First-principles data

H interstitial in low-density amorphous InGaZnO4 (5.53 g/cm³) (simulation cell of 168 atoms, sample ID 2) was studied in HSE06 (remark: a learned potential made the glass; not checked against measurements; the RPA puts such levels lower in energy), where its (+1/-1) CTL below the CBM (minimum-energy site for each charge, hydridic H only at -1) equals -0.88 eV and its energy separation EC − ET for the +1/-1 transition between the lowest-energy sites of the two charge states equals -0.58 eV.